DFT results

HSE06 hybrid DFT run on ordered Mg0.75Cd0.25Te (P-43m, #215), gold atom occupying a cadmium lattice site (AuCd), ordered alloy, chemical potentials referenced to the elemental phases (remark: not checked against measurements) finished: formation energy with the Fermi level at midgap = 1.49 eV, favoured charge state with the Fermi energy at the middle of the band gap = -1 e, E_f(q = 0, EF = E_VBM) = 2.08 eV, E_f(q = -1, EF = E_VBM) = 2.87 eV
rev-vdW-DF2 with HSE06 band edges run on rhombohedral Sb2Te3 (R-3m, #166), scandium atom occupying an antimony lattice site (ScSb), using elemental reference phases for the atomic chemical potentials (remark: an unsure finite-size correction; not checked against measurements) finished: formation energy with the Fermi level at midgap = -2.69 eV, favoured charge state with the Fermi energy at the middle of the band gap = 0.00 e